Computed values

- VCo₃Ni₄ (space group I4/mmm, #139): PBEsol lowest optical phonon frequency at Γ (imaginary shown as negative) 157.3 cm-1
- WCo₈ (space group I4/mmm, #139): MACE-MPA-0 (machine-learned potential) lowest optical phonon frequency at Γ (imaginary shown as negative) 120.3 cm-1
- MgAgCu₂ (space group I4/mmm, #139): PBEsol lowest optical phonon frequency at Γ (imaginary shown as negative) 133.9 cm-1
- V₄Rh (space group C2/m, #12): SevenNet-l3i5 (machine-learned potential) lowest optical phonon frequency at Γ (imaginary shown as negative) 64.75 cm-1
- HfRh₆Al₅ (space group Cmmm, #65): PBEsol lowest optical phonon frequency at Γ (imaginary shown as negative) 116.3 cm-1
- InGa4P2As3 (space group I-4m2): PET-OMat-S (machine-learned potential) lowest optical phonon frequency at Γ (imaginary shown as negative) 54.70 cm-1
- InGaNAs (space group P3m1, #156): SevenNet-0 (machine-learned potential) lowest optical phonon frequency at Γ (imaginary shown as negative) 61.18 cm-1
- Mg3MnO4 (space group I4/mmm): SevenNet-0 (machine-learned potential) (remark: not the ground state) lowest optical phonon frequency at Γ (imaginary shown as negative) 182.3 cm-1
- Zr₆NbRh₅ (space group Immm, #71): PBEsol lowest optical phonon frequency at Γ (imaginary shown as negative) 78.29 cm-1
- TaCoCuAl (space group F-43m, #216): PBEsol lowest optical phonon frequency at Γ (imaginary shown as negative) 144.0 cm-1
- La₂Ni₂Ga (space group Cmmm, #65): PBEsol lowest optical phonon frequency at Γ (imaginary shown as negative) 73.16 cm-1
- RuIr₂Si₂ (space group P-3m1, #164): PBEsol lowest optical phonon frequency at Γ (imaginary shown as negative) 123.0 cm-1
- PdIrTe₃ (space group Cmc2₁, #36): PET-OMat-S (machine-learned potential) lowest optical phonon frequency at Γ (imaginary shown as negative) 49.45 cm-1
- Zr₂AuAg (space group P4/mmm, #123): PET-OMat-S (machine-learned potential) lowest optical phonon frequency at Γ (imaginary shown as negative) 78.63 cm-1
- ZrCuGa (space group F-43m, #216): PET-OMAD-S (machine-learned potential) lowest optical phonon frequency at Γ (imaginary shown as negative) 190.7 cm-1
- Ti₆GaN (space group R-3, #148): PET-MAD-S 1.6 (machine-learned potential) lowest optical phonon frequency at Γ (imaginary shown as negative) 90.88 cm-1